We ran transition-state theory on ωB97M-V//r2SCAN+rVV10 on the reaction Si-H* + HfCl4 → Si-HfCl3* + HCl (ligand exchange on a hydrogen-ended surface) on H-covered Si(100)-(2×1) at 1 ML (one H per dimer atom) (periodic surface cell, 1.18 nm²) (remark: not checked against measurements; the products lie above the transition state) and found that its log10 of the surface reaction rate constant in s⁻¹, starting from the adsorbed state, at 300 °C is -2.8 and its log10 of the surface reaction rate constant in s⁻¹, starting from the adsorbed state, at 400 °C is -0.4.